| Compound | Case | Method | Remark | Lower estimate of log10 of the relative uptake rate, W(110) vs. Si3N4, at T = 250 °C | Lower estimate of log10 of the relative uptake rate, W(110) vs. Si3N4, at T = 400 °C | Lower estimate of log10 of the relative uptake rate, W(110) vs. Si3N4, at T = 550 °C | Upper limit of log10 of the uptake rate on W(110) over that on Si3N4 at 250 °C | Upper limit of log10 of the uptake rate on W(110) over that on Si3N4 at 400 °C | Upper limit of log10 of the uptake rate on W(110) over that on Si3N4 at 550 °C |
|---|---|---|---|---|---|---|---|---|---|
| adsorbate-free W(110) against non-crystalline Si3N4 with 4.3 NH2 and 4.3 NH per square nanometre | initial uptake of MoCl5 after the inhibitor benzotriazole (100 Pa; a full layer wherever it stays), precursor at 10 Pa | transition-state theory on rev-vdW-DF2//r2SCAN+rVV10 (no better than guessing on published processes) | this method missed its lab check on sticking probabilities; first steps on ideal surfaces, not a film's selectivity; one patch of a glass that a learned potential made; the limits are for a further step that takes 1 s or no time; the slab has a lower form; this approach missed its lab check on selectivity; uptake on Si3N4 is rough; uptake on W(110) may be too high | 13.4 | 11.7 | 10.7 | 25.6 | 21.2 | 18.4 |